Computed values

DFT (r2SCAN) gives a Zn atom (bonded to 4 O; 3.60 Å from the defect) at interstitial H (charge -1; as a hydroxyl; nearest metals In at 2.5 Å, In at 2.5 Å, In at 2.8 Å, Zn at 2.8 Å and In at 3.0 Å) in InGaZnO4 (amorphous, quench rate = 270 K/ps) (remark: not checked against measurements; a learned potential made the glass; metals trap two of the electrons, and in HSE06 such forms are almost never as stable as charge +1; without the cell's charged background, about 0.2 eV higher per unit of positive charge; with the core hole its sign may differ) an initial-state Zn 1s binding-energy shift (relative to its element's mean in the defect-free film) of 0.27 eV and an initial-state Zn 1s binding-energy shift (relative to the same atom without the defect) of -0.08 eV. DFT (r2SCAN) gives a Zn atom (bonded to 4 O; to 5 O without the defect; 2.99 Å from the defect) at interstitial H (charge -1; as H on metal; nearest metals In at 1.8 Å, In at 2.0 Å, In at 2.9 Å, Zn at 3.0 Å and Zn at 3.0 Å) in amorphous phase of In-Ga-Zn-O with 1:1:2 cation stoichiometry (remark: not checked against measurements; a learned potential made the glass; usually not the lowest form at this charge; includes a lasting rearrangement of the glass; without the cell's charged background, about 0.2 eV higher per unit of positive charge; with the core hole its sign may differ) an initial-state Zn 1s binding-energy shift (relative to its element's mean in the defect-free film) of -0.16 eV and an initial-state Zn 1s binding-energy shift (relative to the same atom without the defect) of 0.02 eV. DFT (r2SCAN) predicts that a Zn atom (bonded to 4 O; to 5 O without the defect; 2.74 Å from the defect) at interstitial H (charge -1; as a hydroxyl; nearest metals Zn at 2.4 Å, In at 2.5 Å, Zn at 2.7 Å, Zn at 2.7 Å and In at 2.9 Å) in amorphous phase of In-Ga-Zn-O with 2:1:2 cation stoichiometry (remark: not checked against measurements; a learned potential made the glass; metals trap two of the electrons, and in HSE06 such forms are almost never as stable as charge +1; includes a lasting rearrangement of the glass; without the cell's charged background, about 0.2 eV higher per unit of positive charge; with the core hole its sign may differ) has an initial-state Zn 1s binding-energy shift (relative to its element's mean in the defect-free film) of 0.41 eV and an initial-state Zn 1s binding-energy shift (relative to the same atom without the defect) of 1.02 eV. DFT (r2SCAN) gives a Zn atom (bonded to 4 O; 3.26 Å from the defect) at interstitial H (charge -1; as H on metal; nearest metals Ga at 1.5 Å, Ga at 2.7 Å, In at 2.8 Å, Ga at 3.0 Å and Ga at 3.0 Å) in amorphous phase of In-Ga-Zn-O with 1:2:1 cation stoichiometry (remark: not checked against measurements; a learned potential made the glass; usually not the lowest form at this charge; includes a lasting rearrangement of the glass; without the cell's charged background, about 0.2 eV higher per unit of positive charge; with the core hole its sign may differ) an initial-state Zn 1s binding-energy shift (relative to its element's mean in the defect-free film) of -0.21 eV and an initial-state Zn 1s binding-energy shift (relative to the same atom without the defect) of 0.10 eV. DFT (r2SCAN) gives a Zn atom (bonded to 4 O; 3.86 Å from the defect) at an O vacancy holding two H (charge +2; as one H on metal and a hydroxyl; the missing O was bonded to 2 In and 2 Zn; nearest metals Zn at 1.9 Å, In at 2.0 Å, In at 2.3 Å, Zn at 3.0 Å and Zn at 3.5 Å) in In-Zn-O in the amorphous phase (In:Zn at. ratio 1:2) (remark: not checked against measurements; a learned potential made the glass; without the cell's charged background, about 0.2 eV higher per unit of positive charge; with the core hole its sign may differ) an initial-state Zn 1s binding-energy shift (relative to its element's mean in the defect-free film) of 0.06 eV and an initial-state Zn 1s binding-energy shift (relative to the same atom without the defect) of 0.02 eV. DFT (r2SCAN) predicts that a Zn atom (neighbours O at 1.85, 1.89 and 1.92 Å; nearest metal Zn at 2.77 Å; 2.44 Å from the defect) at an O vacancy (charge +2; the missing O was bonded to 1 In and 3 Zn; nearest metals Zn at 2.4 Å, Zn at 2.4 Å, Zn at 2.4 Å, In at 2.6 Å and Zn at 3.1 Å) in amorphous phase of In-Ga-Zn-O with 1:1:4 cation stoichiometry (remark: not checked against measurements; a learned potential made the glass; includes a lasting rearrangement of the glass; without the cell's charged background, about 0.2 eV higher per unit of positive charge; with the core hole its sign may differ) has an initial-state Zn 1s binding-energy shift (relative to its element's mean in the defect-free film) of 0.89 eV and an initial-state Zn 1s binding-energy shift (relative to the same atom without the defect) of 1.24 eV. DFT (r2SCAN) predicts that a Zn atom (neighbours O at 1.93, 2.00 and 2.01 Å; H at 1.69 and 2.09 Å; nearest metal Ga at 3.11 Å; 1.69 Å from the defect) at an O vacancy holding two H (charge 0; as two H on metals; the missing O was bonded to 2 Ga and 1 Zn; nearest metals Ga at 1.8 Å, Zn at 1.9 Å, Ga at 2.2 Å, Zn at 3.2 Å and Ga at 3.2 Å) in Ga-Zn-O in the amorphous phase (Ga:Zn at. ratio 1:1) (remark: not checked against measurements; a learned potential made the glass; with the core hole its sign may differ) has an initial-state Zn 1s binding-energy shift (relative to its element's mean in the defect-free film) of 0.31 eV and an initial-state Zn 1s binding-energy shift (relative to the same atom without the defect) of 0.22 eV. DFT (r2SCAN) predicts that a Zn atom (bonded to 4 O; to 5 O without the defect; 3.96 Å from the defect) at an O vacancy (charge 0; the missing O was bonded to 2 In and 1 Ga; nearest metals In at 1.7 Å, In at 1.8 Å, Ga at 2.2 Å, In at 3.6 Å and Zn at 3.8 Å) in amorphous phase of In-Ga-Zn-O with 10:1:1 cation stoichiometry (remark: not checked against measurements; a learned potential made the glass; it may ionize in a larger cell; with the core hole its sign may differ) has an initial-state Zn 1s binding-energy shift (relative to its element's mean in the defect-free film) of -0.33 eV and an initial-state Zn 1s binding-energy shift (relative to the same atom without the defect) of 0.16 eV.